First-principles data

O atom in an interstitial site of the asymmetric 22° (10 -9 -1 7)/(5 -11 6 7) GB in hcp Ru, site ranked 3 of 136 by stability with a machine-learned interatomic potential (1 = most stable), 0.84 solute atoms/nm² by PBEsol + Landauer transport (remark: the same calculation in r2SCAN missed its lab check on pure metals' clean boundaries; the solute changed the boundary's structure) -> Δγ_GB (specific resistance change from the clean GB) -0.022 fΩ m², specific resistance (resistance × area) 0.646 fΩ m², R̄ (incident from (10 -9 -1 7) grain) 49.9 %, R̄ (incident from (5 -11 6 7) grain) 51.1 %, conductance per area from the Landauer formula 0.7823 ×10¹⁵ S/m²
CsCl-type NiAl Σ9 (221)[1-10] symmetric tilt grain boundary with interstitial F, solute concentration per unit boundary area: 4.06 nm⁻² by PBEsol + Landauer transport (remark: the same calculation in r2SCAN missed its lab check on pure metals' clean boundaries; a lower structure may exist; may not be converged) -> Δγ_GB (specific resistance change from the clean GB) 0.45 fΩ m², specific resistance (resistance × area) 1.51 fΩ m², electron reflection coefficient R (mean) 61.7 %, conductance per area from the Landauer formula 0.4082 ×10¹⁵ S/m²
fluorine at a Σ3 (110) twist grain boundary in body-centered cubic molybdenum, interstitial solute, areal density 4.75 nm⁻² by LAK + Landauer transport (remark: the same calculation in r2SCAN missed its lab check on pure metals' clean boundaries; may not be converged) -> Δγ_GB (specific resistance change from the clean GB) 0.603 fΩ m², specific resistance (resistance × area) 1.39 fΩ m², electron reflection coefficient R (mean) 60.8 %, conductance per area from the Landauer formula 0.4359 ×10¹⁵ S/m²
Ta solute at the fcc Cu Σ3 (111)[1-10] STGB (coherent twin), on Cu sites, solute coverage 3.01 atoms/nm² by LAK + Landauer transport (remark: the same calculation in r2SCAN missed its lab check on pure metals' clean boundaries; the solute hardly binds there; the solute's site lies off the boundary plane; may not be converged) -> Δγ_GB (specific resistance change from the clean GB) 0.761 fΩ m², specific resistance (resistance × area) 0.787 fΩ m², electron reflection coefficient R (mean) 46.7 %, conductance per area from the Landauer formula 0.5944 ×10¹⁵ S/m²
Cl substituting for Ru at the Σ3 (111)[1-10] symmetric tilt grain boundary in CsCl-type RuAl, solute concentration per unit boundary area: 3.24 nm⁻² by PBEsol + Landauer transport (remark: the same calculation in r2SCAN missed its lab check on pure metals' clean boundaries; the solute changed the boundary's structure; the functionals differ widely on the added resistance; may not be converged) -> Δγ_GB (specific resistance change from the clean GB) -0.010 fΩ m², specific resistance (resistance × area) 1.48 fΩ m², electron reflection coefficient R (mean) 67.3 %, conductance per area from the Landauer formula 0.4535 ×10¹⁵ S/m²
tin substituted on the Cu sublattice at the symmetric (101)[010] tilt grain boundary in θ-CuAl2, solute concentration per unit boundary area: 4.34 nm⁻² by PBEsol + Landauer transport (remark: the same calculation in r2SCAN missed its lab check on pure metals' clean boundaries; a lower structure of the clean boundary exists; the solute changed the boundary's structure; may not be converged) -> Δγ_GB (specific resistance change from the clean GB) 0.253 fΩ m², specific resistance (resistance × area) 0.891 fΩ m², electron reflection coefficient R (mean) 47.4 %, conductance per area from the Landauer formula 0.5323 ×10¹⁵ S/m²
molybdenum at a Σ5 coincidence-site-lattice symmetric tilt boundary in fcc Rh, (210) plane and [001] tilt axis, on Rh sites, solute coverage 3.1 atoms/nm² by LAK + Landauer transport (remark: the same calculation in r2SCAN missed its lab check on pure metals' clean boundaries; may not be converged) -> Δγ_GB (specific resistance change from the clean GB) 0.135 fΩ m², specific resistance (resistance × area) 0.437 fΩ m², electron reflection coefficient R (mean) 50.9 %, conductance per area from the Landauer formula 1.165 ×10¹⁵ S/m²
Mo at the Σ11 (113) symmetric tilt boundary about [1-10] in fcc Ir, on Ir sites, solute coverage 8.16 atoms/nm² by LAK + Landauer transport (remark: the same calculation in r2SCAN missed its lab check on pure metals' clean boundaries; the solute hardly binds there; the solute's site lies off the boundary plane; may not be converged) -> Δγ_GB (specific resistance change from the clean GB) 0.492 fΩ m², specific resistance (resistance × area) 0.790 fΩ m², electron reflection coefficient R (mean) 61.3 %, conductance per area from the Landauer formula 0.7756 ×10¹⁵ S/m²
Sn on the Co site at the Σ11 (113)[1-10] symmetric tilt grain boundary of fluorite-structured CoSi2, solute concentration per unit boundary area: 1.07 nm⁻² by r²SCAN + Landauer transport (remark: this method missed its lab check on pure metals' clean boundaries; may not be converged) -> Δγ_GB (specific resistance change from the clean GB) 0.53 fΩ m², specific resistance (resistance × area) 2.52 fΩ m², electron reflection coefficient R (mean) 66.9 %, conductance per area from the Landauer formula 0.2655 ×10¹⁵ S/m²
interstitial F at the Σ11 (113)[1-10] symmetric tilt grain boundary in L12 Al3Sc, solute concentration per unit boundary area: 0.9 nm⁻² by LAK + Landauer transport (remark: the same calculation in r2SCAN missed its lab check on pure metals' clean boundaries; may not be converged) -> Δγ_GB (specific resistance change from the clean GB) -0.18 fΩ m², specific resistance (resistance × area) 1.60 fΩ m², electron reflection coefficient R (mean) 47.7 %, conductance per area from the Landauer formula 0.2984 ×10¹⁵ S/m²